r²SCAN gives CsLuCr2O8 (space group P-3m1) a magnitude of the Lu quadrupole coupling constant of 549 MHz, a highest nuclear quadrupole resonance frequency of lutetium of 118 MHz, an electric field gradient Vzz at Cr of -0.27 ×10²¹ V/m², a chromium electric field gradient (EFG) asymmetry parameter of 0.00, a magnitude of the Cr quadrupole coupling constant of 0.994 MHz and a highest nuclear quadrupole resonance frequency of chromium of 0.497 MHz.

r²SCAN gives Sn3Ti13 (space group Amm2) a DOS at EF with SOC of 0.67 per eV per atom.

r2SCAN+rVV10 predicts that K4AgPu3Se8 (space group R-3m) has a saturation magnetization of 0.33 T and a spin polarization at EF of 100 %.

r²SCAN gives MgTe6O13 (space group R-3) a bulk modulus of 47 GPa.

r²SCAN predicts that Ru2VNb3 (space group Cmmm) has a mean imaginary dielectric constant ε₂ due to interband transitions at wavelengths of 800 to 2500 nm of 55.

r2SCAN+rVV10 gives NiNTe (space group P21/c) a wavelength at the reflectance minimum of 560 nm and a reflectivity at the dip of 32 %.

r²SCAN predicts that SnGaBaH (space group P3m1) has an electron effective mass for density of states calculations of 0.070 m_0, a Nc at 300 K of 4.6e+17 cm⁻³, an energy offset of the second conduction band from the first of 1.03 eV, an effective mass of a hole (m*h) of 0.19 m_0, an effective hole mass for density of states calculations of 0.40 m_0 and a NV (300 K) of 6.4e+18 cm⁻³.

r2SCAN+rVV10 gives Ca4PBr5 (space group C2/m) a bulk modulus of 26 GPa.

r²SCAN gives KEu(NH2)4 (space group C2/c) a net spin moment of 0.4 μB/atom.

r²SCAN gives UTh3Sr3N8 (space group R-3m) an in-plane (ab) hole effective mass of 1.1 m_0 and a hole eff. mass (c direction) of 4.8 m_0.

r2SCAN with spin–orbit coupling gives UPbNa2O6 (space group R3) a valence-band spin splitting of 12 meV, a spin-splitting parameter α of the valence band of 0.16 eV Å, an energy separation of the spin-split conduction bands of 7 meV and a conduction-band spin-splitting constant α of 0.08 eV Å.

r²SCAN predicts that Fe10ZrSc (space group Pmmm) has a saturation magnetization of 1.60 T and a spin polarization at EF of -38 %.

HSE06 predicts that V3CoS6 (space group P6322) has a calculated band gap of 0.5 eV.

r2SCAN+rVV10 shifted to the HSE06 gap predicts that C11H12O5 (space group P-1) has a threshold energy for direct absorption of 1 per micrometer of 6.11 eV, a calculated absorption threshold measured from the band-gap energy of 0.77 eV, a threshold energy for direct absorption of 10 per micrometer of 7.46 eV, an α at 589 nm (direct transitions only) of 0.00 per μm and an ideal solar conversion efficiency of a 0.5 micron thick PV cell without phonon-assisted absorption of 0.0 %.

HSE06 predicts that K2Mg3AcF12 (space group R-3m) has a calculated band gap of 0.1 eV.

r²SCAN predicts that double perovskite PtZnLa2O6 has an energy above hull (E_hull) of 0.0 meV per atom, an E_coh of 5.66 eV per atom, a density ρ of 8.34 g/cm3 and an energy of formation including the spin-orbit interaction of -2.468 eV per atom.

r²SCAN predicts that PtNiCo2N (space group P4/mmm) has a mean Bader atomic volume of cobalt of 9.2 Å³, a mean Bader atomic volume of nickel of 9.4 Å³, a mean Bader atomic volume of platinum of 18.8 Å³ and a mean Bader atomic volume of nitrogen of 8.0 Å³.

r²SCAN predicts that Zn2EuBaO2Se2 (space group P3m1) has a partial DOS of Ba 5d states at EF per eV and Ba atom of 0.007, a partial DOS of Eu 5d states at EF per eV and Eu atom of 0.028, a partial DOS of Eu 4f states at EF per eV and Eu atom of 1.50, a partial DOS of Zn 3d states at EF per eV and Zn atom of 0.00, a partial DOS of O 2p states at EF per eV and O atom of 0.011 and a partial DOS of Se 4p states at EF per eV and Se atom of 0.009.

r2SCAN+rVV10 predicts that VSb2Se4 (space group C2/m) has a mean Bader charge on vanadium atoms of 1.21 e, a mean Bader charge on antimony atoms of 1.01 e and a mean Bader charge on selenium atoms of -0.81 e.

r²SCAN predicts that Pt4Sr3Ge2 (space group C2/m) has an ε2^inter(3 eV) of 9.1 and an ε2^inter(5 eV) of 5.9.

r²SCAN predicts that Sc7CoCl12 (space group R-3) has an elastic constant C15 of -0.5 GPa.

r²SCAN gives half-Heusler CoNbGe a mean Bader atomic volume of niobium of 14.1 Å³, a mean Bader atomic volume of cobalt of 13.8 Å³ and a mean Bader atomic volume of germanium of 17.6 Å³.

r²SCAN gives Ag5TeO5 (space group C2/m) a daylight transmission at 10 nm thickness of 72 %, a spectral width of the indefinite-permittivity range of 0.69 eV and a mean imaginary dielectric constant ε₂ due to interband transitions at wavelengths of 800 to 2500 nm of 2.7.

r²SCAN gives AlSiP3 (space group Pnma) an effective mass of electrons of 0.31 m_0.